Calculated properties

| compound | case | method | remark | formation energy (against H2(g)) [eV] |
|---|---|---|---|---|
| H adatom on Ru(0001) with 3.1 Me-amd per nm² preadsorbed | 1.59 nm² cell, Me-amd: N,N'-dimethylacetamidinate | rev-vdW-DF2 | this method missed its lab check on clean surfaces | -0.58 |